DFT results

Sc5Se4S in Immm, (010) surface, 10.7 Å film / HSE / work function φ: 2.98 eV
Sc2Sb in P4/nmm, (101) surface, 11.0 Å film / HISS+SOC / work function φ: 2.75 eV
rhombohedral Au3Cu(11-20) slab in R-3m, 8.5 Å film / HSEsol / work function φ: 4.90 eV
tetragonal MgVRu2(110) slab in P4/mmm, 6.3 Å film / r2SCAN+rVV10 / work function φ: 4.59 eV
monoclinic Co2Ag3Al3(010) slab in Cm, 4.3 Å film / r²SCAN (remark: doubtful) / work function φ: 4.16 eV
tetragonal TiGa(001) slab in I4_1/amd, 14.4 Å film / HSE / work function φ: 3.73 eV
CaPd4In2, (100)-oriented slab, about 8 Å thick (on the ordered crystal's own axes), with Ga for the outermost In / r²SCAN / work function φ: 4.34 eV
ScSnO2 in R-3m, (11-20) surface, 9.6 Å film / LDA / work function φ: 3.70 eV